amorphous InGaZnO4 (cooled at 270 K/ps), In atom (with a share of the trapped electrons; neighbours O at 2.07, 2.07 and 2.14 Å; nearest metal In at 2.66 Å; 2.84 Å from the defect) at an O vacancy holding one H (charge -1; as H on metal; the missing O was bonded to 1 In, 1 Ga and 1 Zn; nearest metals Zn at 1.5 Å, Ga at 2.0 Å, In at 2.8 Å, In at 3.2 Å and Ga at 3.3 Å) | LAK ΔSCF on r²SCAN geometries (remark: not checked against measurements; a learned potential made the glass; it may ionize in a larger cell; metals trap two of the electrons, and in HSE06 such forms are almost never as stable as charge +1; without the cell's charged background, about 0.2 eV higher per unit of positive charge) | core-level In 3d binding-energy shift (relative to its element's mean in the defect-free film) -0.54 eV